Calculated properties

[DFT-PBEsol] CsKAg₂TiTe₄ [#28]: energy of formation = -0.68 eV/atom
[DFT-PBEsol] TiPtSi₂ [#31] (remark: doubtful: it includes the strain energy of another functional's geometry): energy of formation = -0.66 eV/atom